- bare rutile SnO$_{2}$(110), ordered monolayer of the alcohol C8H18O (R-OH → RO* + H*, R = octyl, H* on a surface anion), 2-molecule cell, 4.66 molecules/nm²: BEEF-vdW on rev-vdW-DF2 geometries (remark: not checked against measurements; sensitive to the slab's thickness; protons moved, so the layer isn't quite the equation's product) average reaction energy per adsorbate (uncoated surface and gas as reference, negative = favourable) -1.29 eV
- clean Nb(110), ordered monolayer of the carboxylic acid C11H5F17O2 (R-COOH → RCOO* + ½ H2, R = 1H,1H,2H,2H-perfluorodecyl), 1-molecule cell, 3.26 molecules/nm²: r2SCAN+rVV10 on rev-vdW-DF2 geometries (remark: not checked against measurements; a carboxylate has bent over, and binds through its carbon too) average reaction energy per adsorbate (uncoated surface and gas as reference, negative = favourable) -4.45 eV
- clean Ir(111), ordered monolayer of the phosphonic acid C6H7O3P (R-PO(OH)2 → RPO3* + H2, R = phenyl), 2-molecule cell, 3.93 molecules/nm²: r2SCAN+rVV10 on rev-vdW-DF2 geometries (remark: not checked against measurements; a thicker slab probably binds a little more strongly) average reaction energy per adsorbate (uncoated surface and gas as reference, negative = favourable) -1.48 eV
- clean wurtzite ZnO(10$\bar{1}$0) slab, ordered monolayer of the carboxylic acid C9H18O2 (R-COOH → RCOO* + H*, R = octyl, H* on a surface anion), 3-molecule cell, 4.47 molecules/nm²: r2SCAN+rVV10 on rev-vdW-DF2 geometries (remark: not checked against measurements) average reaction energy per adsorbate (uncoated surface and gas as reference, negative = favourable) -2.71 eV
- bare Pd(111), ordered monolayer of the phosphonic acid C18H39O3P (R-PO(OH)2 → RPO3H* + ½ H2, R = octadecyl), 3.81 molecules per nm², 1 per cell: r2SCAN+rVV10 on rev-vdW-DF2 geometries (remark: not checked against measurements; r2SCAN+rVV10's magnetism here may be an artefact) average reaction energy per adsorbate (uncoated surface and gas as reference, negative = favourable) -2.74 eV, bare-substrate work function 5.33 eV
- hydroxylated monoclinic HfO$_{2}$(001) at a bridging-OH density of 7.6 nm⁻², ordered monolayer of the silanetriol C4H12O3Si (O-H* + R-Si(OH)3 → O-Si(OH)2R* + H2O, R = butyl), 1-molecule cell, 3.79 molecules/nm²: BEEF-vdW on rev-vdW-DF2 geometries (remark: not checked against measurements; the silanes aren't cross-linked) average reaction energy per adsorbate (uncoated surface and gas as reference, negative = favourable) -0.82 eV
- bare θ-TaN(0001), ending in Ta, ordered monolayer of the phosphonic acid C12H27O3P (R-PO(OH)2 → RPO3H* + ½ H2, R = dodecyl), 4.48 molecules per nm², 1 per cell: BEEF-vdW on rev-vdW-DF2 geometries (remark: not checked against measurements; the uncoated surface has a lower, rebuilt form) average reaction energy per adsorbate (uncoated surface and gas as reference, negative = favourable) -3.35 eV
- clean Rh(111), ordered monolayer of the carboxylic acid C13H23F3O2 (R-COOH → RCOO* + ½ H2, R = 12,12,12-trifluorododecyl), 1-molecule cell, 4.02 molecules/nm²: optB88-vdW on rev-vdW-DF2 geometries (remark: not checked against measurements) average reaction energy per adsorbate (uncoated surface and gas as reference, negative = favourable) -2.39 eV
- bare Cu(100), ordered monolayer of the thiol C7H8S (R-SH → RS* + ½ H2, R = benzyl), 5.26 molecules per nm², 2 per cell: optB88-vdW on rev-vdW-DF2 geometries (remark: not checked against measurements; without the metal adatoms that real thiolates bind) average reaction energy per adsorbate (uncoated surface and gas as reference, negative = favourable) -1.81 eV
- clean Al(111), ordered monolayer of the phosphonic acid C4H11O3P (R-PO(OH)2 → RPO3H* + ½ H2, R = butyl), 1-molecule cell, 4.84 molecules/nm²: r2SCAN+rVV10 on rev-vdW-DF2 geometries (remark: not checked against measurements; a thicker slab binds a little more weakly) average reaction energy per adsorbate (uncoated surface and gas as reference, negative = favourable) -2.73 eV
- clean Ta(110), ordered monolayer of the carboxylic acid C12H22O2 (R-COOH → RCOO* + ½ H2, R = undec-10-enyl), 1-molecule cell, 4.35 molecules/nm²: BEEF-vdW on rev-vdW-DF2 geometries (remark: not checked against measurements; a carboxylate has bent over, and binds through its carbon too) average reaction energy per adsorbate (uncoated surface and gas as reference, negative = favourable) -3.50 eV
- bare anatase TiO2(101), ordered monolayer of the phosphonic acid C11H26NO3P (R-PO(OH)2 → RPO3H* + H*, R = 11-aminoundecyl, H* on a surface anion), 5.17 molecules per nm², 2 per cell: BEEF-vdW on rev-vdW-DF2 geometries (remark: not checked against measurements; protons moved, so the layer isn't quite the equation's product) average reaction energy per adsorbate (uncoated surface and gas as reference, negative = favourable) -1.99 eV
- bare α-Al2O3(1-102), ordered monolayer of the phosphonic acid C12H27O3P (R-PO(OH)2 → RPO3H* + H*, R = dodecyl, H* on a surface anion), 2.74 molecules per nm², 2 per cell: rev-vdW-DF2 (remark: not checked against measurements; protons moved, so the layer isn't quite the equation's product) average reaction energy per adsorbate (uncoated surface and gas as reference, negative = favourable) -4.86 eV, area-normalized reaction energy with respect to the uncoated substrate and the vapor (negative values favorable) -13.3 eV/nm²
- bare Ti(0001), ordered monolayer of the amine C18H39N (R-NH2 → RNH2*, R = octadecyl), 5.39 molecules per nm², 2 per cell: rev-vdW-DF2 (remark: not checked against measurements; r2SCAN+rVV10's magnetism here may be an artefact; without spin, though the layer may be magnetic) average reaction energy per adsorbate (uncoated surface and gas as reference, negative = favourable) -2.45 eV, area-normalized reaction energy with respect to the uncoated substrate and the vapor (negative values favorable) -13.2 eV/nm²
- hydroxylated monoclinic ZrO$_{2}$($\bar{1}$11) at a bridging-OH density of 4.5 nm⁻², ordered monolayer of the silanetriol C18H40O3Si (O-H* + R-Si(OH)3 → O-Si(OH)2R* + H2O, R = octadecyl), 2-molecule cell, 4.51 molecules/nm²: optB88-vdW on rev-vdW-DF2 geometries (remark: not checked against measurements; the silanes aren't cross-linked; includes a rearrangement of the surface) average reaction energy per adsorbate (uncoated surface and gas as reference, negative = favourable) -3.12 eV
- bare Ru(10-10), ordered monolayer of the amine C4H11N (R-NH2 → RNH2*, R = butyl), 4.36 molecules per nm², 1 per cell: optB88-vdW on rev-vdW-DF2 geometries (remark: not checked against measurements) average reaction energy per adsorbate (uncoated surface and gas as reference, negative = favourable) -1.62 eV
- clean Au(111), ordered monolayer of the sulfonic acid C10H5F17O3S (R-SO3H → RSO3* + ½ H2, R = 1H,1H,2H,2H-perfluorodecyl), 1-molecule cell, 2.29 molecules/nm²: r2SCAN+rVV10 on rev-vdW-DF2 geometries (remark: not checked against measurements; without the herringbone reconstruction) average reaction energy per adsorbate (uncoated surface and gas as reference, negative = favourable) -0.94 eV, bare-substrate work function 5.28 eV
- bare RuAl(110), ordered monolayer of the carboxylic acid C13H26O2 (R-COOH → RCOO* + ½ H2, R = dodecyl), 3.99 molecules per nm², 1 per cell: rev-vdW-DF2 (remark: not checked against measurements; r2SCAN+rVV10's magnetism here may be an artefact) average reaction energy per adsorbate (uncoated surface and gas as reference, negative = favourable) -2.25 eV, area-normalized reaction energy with respect to the uncoated substrate and the vapor (negative values favorable) -9.0 eV/nm², bare-substrate work function 4.95 eV
- clean W(110), ordered monolayer of the thiol C6HF5S (R-SH → RS* + ½ H2, R = pentafluorophenyl), 1-molecule cell, 2.83 molecules/nm²: r2SCAN+rVV10 on rev-vdW-DF2 geometries (remark: not checked against measurements; a packing with broken molecules is lower, so the layer may not last) average reaction energy per adsorbate (uncoated surface and gas as reference, negative = favourable) -2.95 eV
- bare (110)-oriented RuO$_{2}$ surface, ordered monolayer of the alcohol C4H10O (R-OH → RO* + H*, R = butyl, H* on a surface anion), 1-molecule cell, 2.55 molecules/nm²: optB88-vdW on rev-vdW-DF2 geometries (remark: not checked against measurements; r2SCAN+rVV10's magnetism here may be an artefact; without spin, though the layer may be magnetic) average reaction energy per adsorbate (uncoated surface and gas as reference, negative = favourable) -2.40 eV
- bare (100)-oriented TiN surface, ordered monolayer of the phosphonic acid C11H25O4P (R-PO(OH)2 → RPO3H* + ½ H2, R = 11-hydroxyundecyl), 1-molecule cell, 3.74 molecules/nm²: r2SCAN+rVV10 on rev-vdW-DF2 geometries (remark: not checked against measurements) average reaction energy per adsorbate (uncoated surface and gas as reference, negative = favourable) -4.36 eV, bare-substrate work function 2.80 eV
- 4H-SiC(0001) surface with 1 ML OH (one per outermost Si atom), ordered monolayer of the aminosilane C12H29NSi (O-H* + R-SiMe2(NMe2) → O-SiMe2R* + HNMe2, R = octyl), 1-molecule cell, 2.04 molecules/nm²: rev-vdW-DF2 (remark: not checked against measurements; on the hexagonally stacked one of this polytype's two terraces) average reaction energy per adsorbate (uncoated surface and gas as reference, negative = favourable) -0.81 eV, area-normalized reaction energy with respect to the uncoated substrate and the vapor (negative values favorable) -1.7 eV/nm²
- bare tetragonal SrTiO3(001), SrO-ended, ordered monolayer of the carboxylic acid C9H18O2 (R-COOH → RCOO* + H*, R = octyl, H* on a surface anion), 4.95 molecules per nm², 3 per cell: r2SCAN+rVV10 on rev-vdW-DF2 geometries (remark: not checked against measurements) average reaction energy per adsorbate (uncoated surface and gas as reference, negative = favourable) -2.75 eV
- clean Ni(111), ordered monolayer of the carboxylic acid C13H10O2 (R-COOH → RCOO* + ½ H2, R = biphenyl-4-yl), 2-molecule cell, 4.81 molecules/nm²: BEEF-vdW on rev-vdW-DF2 geometries (remark: not checked against measurements) average reaction energy per adsorbate (uncoated surface and gas as reference, negative = favourable) -1.04 eV, bare-substrate work function 5.28 eV
- bare (110)-oriented NiAl surface, ordered monolayer of the phosphonic acid C12H24F3O3P (R-PO(OH)2 → RPO3H* + ½ H2, R = 12,12,12-trifluorododecyl), 1-molecule cell, 4.33 molecules/nm²: r2SCAN+rVV10 on rev-vdW-DF2 geometries (remark: not checked against measurements) average reaction energy per adsorbate (uncoated surface and gas as reference, negative = favourable) -3.36 eV, bare-substrate work function 4.90 eV
- bare (100)-oriented MgO surface, ordered monolayer of the alcohol C8H18O (R-OH → RO* + H*, R = octyl, H* on a surface anion), 2-molecule cell, 3.25 molecules/nm²: r2SCAN+rVV10 on rev-vdW-DF2 geometries (remark: not checked against measurements; protons moved, so the layer isn't quite the equation's product) average reaction energy per adsorbate (uncoated surface and gas as reference, negative = favourable) -1.40 eV
- bare CoSi2(111), ending in a Si-Co-Si trilayer, ordered monolayer of the amine C10H6F17N (R-NH2 → RNH2*, R = 1H,1H,2H,2H-perfluorodecyl), 1-molecule cell, 2.73 molecules/nm²: BEEF-vdW on rev-vdW-DF2 geometries (remark: not checked against measurements) average reaction energy per adsorbate (uncoated surface and gas as reference, negative = favourable) -1.49 eV, bare-substrate work function 5.36 eV
- bare β-Mo2N(001), ordered monolayer of the amine C8H19N (R-NH2 → RNH2*, R = octyl), 3.69 molecules per nm², 2 per cell: optB88-vdW on rev-vdW-DF2 geometries (remark: not checked against measurements; r2SCAN+rVV10's magnetism here may be an artefact; the uncoated surface has a lower, rebuilt form) average reaction energy per adsorbate (uncoated surface and gas as reference, negative = favourable) -2.02 eV
- bare rutile GeO2(110), ordered monolayer of the thiol C8H18S (R-SH → RS* + H*, R = octyl, H* on a surface anion), 4.2 molecules per nm², 3 per cell: optB88-vdW on rev-vdW-DF2 geometries (remark: not checked against measurements; sensitive to the slab's thickness; not every molecule is bonded to the surface; protons moved, so the layer isn't quite the equation's product) average reaction energy per adsorbate (uncoated surface and gas as reference, negative = favourable) -2.03 eV
- α-quartz SiO2(10-10) with 7.6 vicinal silanols per nm², ordered monolayer of the aminosilane C10H17NSi (O-H* + R-SiMe2(NMe2) → O-SiMe2R* + HNMe2, R = phenyl), 2-molecule cell, 2.55 molecules/nm²: r2SCAN+rVV10 on rev-vdW-DF2 geometries (remark: not checked against measurements) average reaction energy per adsorbate (uncoated surface and gas as reference, negative = favourable) -0.92 eV
- bare (10$\bar{1}$0)-oriented AlN surface, ordered monolayer of the amine C18H39N (R-NH2 → RNH2*, R = octadecyl), 2-molecule cell, 2.59 molecules/nm²: BEEF-vdW on rev-vdW-DF2 geometries (remark: not checked against measurements; protons moved, so the layer isn't quite the equation's product) average reaction energy per adsorbate (uncoated surface and gas as reference, negative = favourable) -3.53 eV
- pristine (0001) surface of hexagonal La$_{2}$O$_{3}$, ordered monolayer of the carboxylic acid C13H26O2 (R-COOH → RCOO* + H*, R = dodecyl, H* on a surface anion), 2-molecule cell, 4.99 molecules/nm²: optB88-vdW on rev-vdW-DF2 geometries (remark: not checked against measurements; includes a rearrangement of the surface) average reaction energy per adsorbate (uncoated surface and gas as reference, negative = favourable) -2.99 eV